Simulation summary

| Formula | Symmetry | System | experiment | Method | Remark | Result |
|---|---|---|---|---|---|---|
| Zr5Pb3Sn | P63/mcm, no. 193 | (10-10) slab | - | RPBE | on (10−10), nearest to Zr | barrier to splitting gaseous H2 in RPBE 0.06 eV |
| KNaTeO3 | P-3 | (11-20) surface | - | r2SCAN | - | surface energy 0.3 J/m² |
| Fe4Al3Si | P-1 | - | - | r2SCAN | - | volume 13 Å³ per atom |
| Zr5Sn3P | P63/mcm, no. 193 | (10-12) slab | - | r2SCAN | - | work function 3.6 eV |
| La16MnPd31B32C16 | I-42m, no. 121 | - | - | r2SCAN | the magnetic order is undecided | largest atomic moment 2.69 μB; magnetisation 0.02 T; size of the spin polarisation at Fermi level 4 % |
| Ag2BeGeTe4 | I-4 | (100) surface | - | r2SCAN | on (100), next to Be and Te | barrier to splitting gaseous H2 in r2SCAN 1.04 eV; transition-state energy for splitting H2 in r2SCAN 1.04 eV; energy of H2's fragments side by side in r2SCAN 0.96 eV |
| antifluorite Li2O | - | - | density = 2.013 g/cm³ (given as specific gravity), cohesive energy = 4.033 eV per atom | r²SCAN+rVV10 | - | density 2.08 g/cm³; energy above competing phases -737 meV/atom; cohesive energy 4.03 eV/atom |
| PdAs2O6 | P-31m | (10-10) surface | - | r2SCAN | - | surface energy 1.2 J/m² |
| InGa3As4 | P-43m, no. 215 | (110) slab | - | HSE06, as a correction to r²SCAN+rVV10 | - | ionisation energy by HSE06 at the most stable face 5.24 eV; electron affinity by HSE06 4.08 eV |
| Si7C | P-43m, no. 215 | - | - | r²SCAN+rVV10 | - | energy of formation 0.2 eV per atom |
| quadruple perovskite YCu3Fe4O12 | Im-3, no. 204 | (321) slab | - | r2SCAN | - | surface energy 1.3 J/m² |
| Ni4Cu3Al | I4/mmm, no. 139 | - | - | r2SCAN | - | net moment 0.0 μB per atom |
| chalcopyrite CdGeP2 | I-42d, no. 122 | - | - | G0W0 from r²SCAN (with r²SCAN's spin-orbit coupling added) | - | theoretical least direct gap by G0W0 with spin-orbit coupling 1.65 eV; theoretical excess of the least direct gap over the band gap by G0W0 with spin-orbit coupling 0.00 eV |
| AsS2 | C2/m | - | - | r²SCAN+rVV10 | - | energy of formation -0.1 eV per atom |
| LiY3Al2 | P-3m1, no. 164 | - | - | r2SCAN | - | density 3.77 g/cm³; energy above competing phases 5 meV/atom; cohesive energy 3.86 eV/atom; states at Fermi level 0.59 per eV per atom |
| Cs2Sn2ICl5 | Amm2, no. 38 | S at the I position (S_I) | - | a hydrogen-like model (on r²SCAN+rVV10's band mass) | a hydrogen-like estimate | defect's acceptor level, above the valence-band top 0.00 eV; defect's deepest level, from the nearer band edge 0.00 eV |